First-principles data

Calculations on the reaction O-H* + Ru(EtCp)2 → O-Ru(EtCp)* + EtCpH (Ru(EtCp)2 = bis(ethylcyclopentadienyl)ruthenium) at a full inhibitor layer of butylphosphonic acid (bound by BuPO3H2 + OH* → PC4H10O3* + H2O; 3.8 per nm²), less one molecule per cell, on amorphous-like RuO2 layer on Ru(0001) with 3.8 surface OH per nm² (modelling Ru's native oxide) (1.57 nm² periodic slab model) with r²SCAN+rVV10 (remark: not checked against measurements; from a constrained structure, not a true saddle; one patch of a glass that a learned potential made; the reference layer relaxed to a lower form) yield an activation barrier (from the adsorbed state) of 5.56 eV. With transition-state theory on rev-vdW-DF2//r²SCAN+rVV10, we obtain for the reaction Hf(MeCp)2Me2 → C14H19Hf* + H* (by C-H scission; Hf(MeCp)2Me2 = dimethylbis(methylcyclopentadienyl)hafnium) at a full inhibitor layer of acetylacetone (enol) (bound by Hacac → C5H7O2* + ½ H2; 2.7 per nm²) on W (110), bare (in-plane cell area 1.48 nm², pressure of the gas 10 Pa) (remark: not checked against measurements; a product has no bond to the surface, and might desorb; with estimated vibrations) a log10 of the reverse rate constant in s⁻¹ (250 °C) of 3.4. Calculations on the reaction Hf(NEtMe)4 → HfC12H32N4(H)* (in which the surface's O-H bond parts, with what it took from the surface in brackets; Hf(NEtMe)4 = tetrakis(ethylmethylamido)hafnium) at a full inhibitor layer of butylphosphonic acid (bound by BuPO3H2 + OH* → PC4H10O3* + H2O; 3.3 per nm²), less one molecule per cell, on amorphous HfO2 surface with an OH density of 6.7 nm⁻² (in-plane cell area 1.19 nm², pressure of the gas 10 Pa) with transition-state theory on optB88-vdW//r²SCAN+rVV10 (remark: not checked against measurements; from a constrained structure, not a true saddle; one patch of a glass that a learned potential made; with estimated vibrations) yield a log10 of the reverse rate constant in s⁻¹ (250 °C) of 6.6. Calculations on diethylzinc adsorbed on a full inhibitor layer of aniline (bound by aniline + OH* → C6H6N* + H2O; 4.5 per nm²) on amorphous Al2O3 with 7.2 OH per nm² (1.11 nm² cell) with transition-state theory on r²SCAN+rVV10 (remark: not checked against measurements; one patch of a glass that a learned potential made; the slab has a lower form; with estimated vibrations) yield a log10 of the rate constant of molecular desorption in s⁻¹ (150 °C) of 12.4. With r²SCAN+rVV10, we obtain for the reaction HfCl4 → HfCl4* (between the inhibitors) at a full inhibitor layer of (dimethylamino)trimethylsilane (bound by SiMe3(NMe2) → SiC5H14N* + ½ H2; 2.2 per nm²) on Ru (10-10), bare (0.92 nm² periodic slab model) (remark: not checked against measurements; r2SCAN+rVV10's magnetism here may be an artefact; the top may be a constrained point on the way into the layer) a transition-state energy (relative to the separated reactants) of -0.51 eV and an activation barrier (from the adsorbed state) of 0.43 eV. With r²SCAN+rVV10, we obtain for the reaction [C4H7O2]* + Ru(tmm)(CO)3 → [C4H7O2]Ru(tmm)(CO)2* + CO (Ru(tmm)(CO)3 = tricarbonyl(trimethylenemethane)ruthenium) at a full inhibitor layer of butanoic acid (bound by nPrCOOH → C4H7O2* + ½ H2; 6.1 per nm²), less one molecule per cell, on bare Cu(111) (1.48 nm² cell) (remark: an unconfirmed saddle) a Bader charge of the reacting O atom at the transition state of -1.23 e, a Bader charge of the reacting Ru atom at the transition state of 0.90 e and a Bader charge of the reacting C atom at the transition state of 1.15 e. With transition-state theory on rev-vdW-DF2//r²SCAN+rVV10, we obtain for the reaction O-H* + Ru(EtCp)(dmpd) → O-Ru(EtCp)* + Hdmpd (Ru(EtCp)(dmpd) = (2,4-dimethylpentadienyl)(ethylcyclopentadienyl)ruthenium) at a full inhibitor layer of butylphosphonic acid (bound by BuPO3H2 + OH* → PC4H10O3* + H2O; 0.7 per nm²) on methyl-functionalized amorphous SiO2 (model of SiOCH) with 2.8 Si-CH3/nm² and 1.4 OH/nm² (in-plane cell area 1.45 nm², pressure of the gas 10 Pa) (remark: not checked against measurements; from a constrained structure, not a true saddle; one patch of a glass that a learned potential made; the slab may have a lower form; the top may be a constrained point on the way into the layer; with estimated vibrations) a log10 of the rate constant of the reaction from the adsorbed state in s⁻¹ (250 °C) of -6.1. Calculations on MoO2Br2 adsorbed on a full inhibitor layer of butanethiol (bound by BuSH → C4H9S* + ½ H2; 5.9 per nm²) on Mo (110), bare (1.54 nm² periodic slab model) with transition-state theory on r²SCAN+rVV10 (remark: not checked against measurements; it binds more strongly between the inhibitors; rates may be too high at low temperature; the adsorbed precursor is ionized, so this holds only at about one per cell; with estimated vibrations) yield a Arrhenius activation energy of molecular desorption (400 °C) of 0.69 eV, a log10 of the rate constant of molecular desorption in s⁻¹ (250 °C) of 10.3, a log10 of the rate constant of molecular desorption in s⁻¹ (400 °C) of 11.8 and a log10 of the rate constant of molecular desorption in s⁻¹ (550 °C) of 12.7. With transition-state theory on ωB97M-V//r²SCAN+rVV10, we obtain for the reaction [C4H9S]* + MoO2Cl2 → Cl* + [C4H9S]MoO2Cl* at a full inhibitor layer of butanethiol (bound by BuSH + OH* → C4H9S* + H2O; 3.0 per nm²) on hydroxylated m-ZrO2(-111) with 4.5 bridging OH/nm² (in-plane cell area 1.33 nm², pressure of the gas 10 Pa) (remark: not checked against measurements; from a constrained structure, not a true saddle; in the adsorbed product the ligand only bridges to the surface; no saddle was found; the product can fall back, so it assumes a further step that takes 1 s; with estimated vibrations) a log10 of the net rate per site in s⁻¹, ignoring competing reactions (250 °C) of 1.5, a log10 of the net rate per site in s⁻¹, ignoring competing reactions (400 °C) of 1.2 and a log10 of the net rate per site in s⁻¹, ignoring competing reactions (550 °C) of -0.7. Calculations on the reaction Si-H* + Hf(MeCp)2Me(OMe) → Si-Me* + HfH(MeCp)2(OMe) (Hf(MeCp)2Me(OMe) = methoxo(methyl)bis(methylcyclopentadienyl)hafnium) on H-terminated Si(110) (one H per top-layer Si atom) (in-plane cell area 1.25 nm², pressure of the gas 10 Pa) with transition-state theory on rev-vdW-DF2//r²SCAN+rVV10 (remark: this method missed its lab check on sticking probabilities; with estimated vibrations) yield a log10 of the rate constant of the reaction from the adsorbed state in s⁻¹ (250 °C) of -7.5. With optB88-vdW//r²SCAN+rVV10, we obtain for H2 adsorbed on amorphous MoO3 with 4.1 OH per nm² (a model of molybdenum's native oxide), carrying the product of Ru(chd)(CO)3 → Ru(chd)(CO)2* + CO (1.46 nm² periodic slab model) (remark: not checked against measurements; one patch of a glass that a learned potential made; the precursor's own reaction is doubtful) a molecular adsorption energy (negative if bound) of -0.09 eV. Calculations on the initial uptake of (tert-butyl)phosphine with no inhibitor on Si0.5Ge0.5(100)-(2×1) with one Cl on each dimer atom versus amorphous SiO2 with 4.1 OH per nm² (10 Pa precursor partial pressure) with transition-state theory on HSE06-D3(BJ)//r²SCAN+rVV10 (no better than guessing on published processes) (remark: r2SCAN+rVV10 missed its lab check on sticking probabilities; first steps on ideal surfaces, not a film's selectivity; one patch of a glass that a learned potential made; the limits are for a further step that takes 1 s or no time; the slab has a lower form; this approach missed its lab check on selectivity; uptake on Cl-terminated SiGe may be too low; uptake on SiO2 may be too low) yield a lower limit of log10 of the uptake rate on Cl-terminated SiGe over that on SiO2 (400 °C) of 11.0, a lower limit of log10 of the uptake rate on Cl-terminated SiGe over that on SiO2 (500 °C) of 9.8, a lower limit of log10 of the uptake rate on Cl-terminated SiGe over that on SiO2 (600 °C) of 8.8, a upper limit of log10 of the uptake rate on Cl-terminated SiGe over that on SiO2 (400 °C) of 13.4, a upper limit of log10 of the uptake rate on Cl-terminated SiGe over that on SiO2 (500 °C) of 11.8 and a upper limit of log10 of the uptake rate on Cl-terminated SiGe over that on SiO2 (600 °C) of 10.6. Calculations on HfCl4 adsorbed on a full inhibitor layer of pyridine (bound by pyridine → C5H4N* + ½ H2; 4.2 per nm²) on Pt (111), bare (1.67 nm² periodic slab model) with r²SCAN+rVV10 yield a shortest distance from the molecule's Hf to an inhibitor's C of 2.67 Å, a height of the precursor's Hf above the undisturbed layer's top heavy atom of 1.8 Å and a net Bader charge of the adsorbed molecule of -0.10 e. Calculations on the reaction Si-H* + RuO4 → Si-(RuO4·H)* on dimerized (100) face of Si0.5Ge0.5 (2×1 reconstruction, every dimer atom singly H-terminated) (in-plane cell area 1.22 nm², pressure of the gas 10 Pa) with transition-state theory on rev-vdW-DF2//r²SCAN+rVV10 (remark: this method missed its lab check on sticking probabilities; a lower, reacted state exists; one random arrangement of the alloy) yield a Arrhenius activation energy of the reaction from the adsorbed state (250 °C) of 0.03 eV, a log10 of the rate constant of the reaction from the adsorbed state in s⁻¹ (250 °C) of 12.2, a log10 of the reverse rate constant in s⁻¹ (250 °C) of -6.9 and a log10 of the reaction probability per collision (250 °C) of -0.3. With transition-state theory on HSE06-D3(BJ)//r²SCAN+rVV10, we obtain for the reaction N-H* + Ru(EtCp)(dmpd) → N-Ru(dmpd)* + EtCpH (Ru(EtCp)(dmpd) = (2,4-dimethylpentadienyl)(ethylcyclopentadienyl)ruthenium) at a full inhibitor layer of butanal (bound by butanal → C4H8O*; 0.9 per nm²) on a-Si3N4 with 4.3 NH2/nm² and 4.3 NH/nm² (in-plane cell area 1.16 nm², pressure of the gas 10 Pa) (remark: not checked against measurements; crowded by its periodic images; its edge-sharing tetrahedra may be unusually reactive; one patch of a glass that a learned potential made; the slab has a lower form; with estimated vibrations) a log10 of the net rate per site in s⁻¹, ignoring competing reactions (150 °C) of -18.4, a log10 of the net rate per site in s⁻¹, ignoring competing reactions (250 °C) of -14.2 and a log10 of the net rate per site in s⁻¹, ignoring competing reactions (350 °C) of -11.8. Calculations on Mo(CO)6 adsorbed on a full inhibitor layer of butyltrihydroxysilane (bound by Si(nBu)(OH)3 → SiC4H11O3* + ½ H2; 5.6 per nm²) on pristine TiN(100) (in-plane cell area 1.78 nm², pressure of the gas 10 Pa) with transition-state theory on optB88-vdW//r²SCAN+rVV10 (remark: not checked against measurements; with estimated vibrations) yield a log10 of the equilibrium fractional coverage by the intact molecule, ignoring reactions (250 °C) of -9.2.